{"formula": "amorphous Si3N4 surface terminated with 4.3 NH2 and 4.3 NH per nm²", "case": "etch step (*N)2(*NH)Si(NH2) + H2O(g) → (*N)(*NH)Si(NH2)(OH) + *NH (H2O breaking the Si-N back bond (to *N)), four-coordinate Si site, Si-N = 1.71/1.71/1.81/1.85 Å in the initial state, 1.85 Å bond dissociates, 1.16 nm² periodic cell", "xc": "r2SCAN+rVV10", "remark": "one patch of a glass that a learned potential made; one site of one small amorphous model; the surface is metastable, as it has a lower form", "zero-point energy correction to the barrier relative to the adsorbed reactant [eV]": 0.00, "zero-point vibrational energy (ZPVE) contribution to the transition state energy relative to isolated reactants [eV]": 0.12, "ΔE_ZPE of adsorption into the pre-reaction state [eV]": 0.11}
{"formula": "4H-SiC", "case": "P interstitial, 4H phase, 1 × 10^20 cm^-3 of defects with charge +1, ignoring phonon scattering by free carriers", "xc": "HSE06 (partly with r2SCAN force constants) + T-matrix and Boltzmann transport", "remark": "the same calculation in r2SCAN missed its lab check on dopants that give free carriers; the defect's scattering is probably a little low; from a small supercell, whose images affect the defect strongly", "mean defect-induced phonon scattering rate at 2 THz [ns⁻¹]": 1.1, "mean defect-induced phonon scattering rate at 3 THz [ns⁻¹]": 8.6, "mean defect-induced phonon scattering rate at 4 THz [ns⁻¹]": 55, "mean defect-induced phonon scattering rate at 6 THz [ns⁻¹]": 240, "mean defect-induced phonon scattering rate at 8 THz [ns⁻¹]": 190, "mean defect-induced phonon scattering rate at 12 THz [ns⁻¹]": 140}
{"formula": "gaseous GaMe(NMe2)2", "case": "name: bis(dimethylamido)(methyl)gallium", "xc": "ωB97M-V//ωB97X-D3(BJ)", "remark": "not checked against measurements", "adiabatic IP [eV]": 7.28}
{"formula": "isolated system of one neutral titanium atom and one neutral palladium atom", "case": "lowest electronic state found, relative to the separated-atom limit", "xc": "scalar-relativistic MP2", "remark": "not checked against measurements", "pair potential V(r) at r = 0.3 Å [eV]": 6845.4, "pair potential V(r) at r = 0.35 Å [eV]": 4587.9, "pair potential V(r) at r = 0.4 Å [eV]": 3206.6, "pair potential V(r) at r = 0.45 Å [eV]": 2310.5, "pair potential V(r) at r = 0.5 Å [eV]": 1706.5, "pair potential V(r) at r = 0.6 Å [eV]": 974.4}
{"formula": "the gas-phase reaction CO2 → CO + O", "xc": "PBE0-D3(BJ)", "remark": "not checked against measurements", "298 K enthalpy of reaction [kJ mol⁻¹]": 557.3, "ΔS at 298 K and 1 bar [J/(mol K)]": 145}
{"formula": "4-atom Au cluster on Ru(0001), with a full layer of H in fcc hollows", "case": "prior to any reaction with the substrate", "xc": "DFT-PBEsol", "remark": "the same calculation in r2SCAN+rVV10 missed its lab check", "energy of the heaped or upright form less the flat-lying form [eV]": -0.41}
{"formula": "rutile TiO2", "sg": "P42/mnm", "case": "F at the O position, charge 0, spin 1/2, about Cs symmetry, nucleus: O with 3 Ti at 1.88 to 2.02 Å, 2.02 Å from the atom with the most spin", "xc": "DFT-HSE06", "smallest-magnitude principal value of the ¹⁷O hyperfine tensor [MHz]": 0.45, "¹⁷O principal hyperfine coupling constant (middle by magnitude) [MHz]": 9.07, "oxygen-17 hyperfine interaction tensor eigenvalue farthest from zero [MHz]": 11.7, "core spin-polarisation contribution to A_iso(¹⁷O) [MHz]": -1.41}
{"formula": "amorphous In-Ga-Zn oxide (In:Ga:Zn = 2:1:1)", "case": "O atom (bonded to 2 In and 2 Zn; 3.21 Å from the defect) at interstitial H (charge -1; as H on metal; nearest metals Zn at 1.7 Å, In at 2.0 Å, Ga at 2.7 Å, In at 3.2 Å and In at 3.3 Å)", "xc": "DFT-r2SCAN", "remark": "such values missed their lab check; a learned potential made the glass; usually not the lowest form at this charge", "¹⁷O quadrupole coupling constant (C_Q) [MHz]": -1.80, "electric field gradient asymmetry parameter": 0.43}